Computed values

[r²SCAN+rVV10] Ca3BiI3 in Pmmm: bulk modulus = 25 GPa
[RPBE] CrFe2Co4Pt9(114) in P4/mmm: adsorption energy of H by RPBE = -0.35 eV, adsorption energy of OH by RPBE = -0.03 eV, adsorption energy of H less that of OH by RPBE = -0.32 eV
[r2SCAN] ScAl7O12 in Pc: density = 3.99 g/cm³, energy above competing phases = 43 meV/atom, cohesive energy = 6.50 eV/atom
[r²SCAN+rVV10] OsIr2 in I4/mmm: density = 22.67 g/cm³, energy above competing phases = -4 meV/atom, cohesive energy = 7.93 eV/atom, states at Fermi level = 0.74 per eV per atom
[r2SCAN] GaSnTaO6 in P4_2nm: electronic permittivity behind the polarons = 4.51, static permittivity behind the polarons = 20.4, mean energy of the longitudinal polar phonons = 81 meV
[r²SCAN+rVV10] CsYTi2O6 in P4/mmm: bulk modulus = 89 GPa
[LDA] LaThNiN in Cmcm: magnetic moment = 0.0 μB/atom
[r²SCAN+rVV10] Ba2CuO3 in Immm: largest atomic moment = 0.41 μB, magnetisation = 0.00 T, lead of parallel spins over the best other order = -51 meV per magnetic atom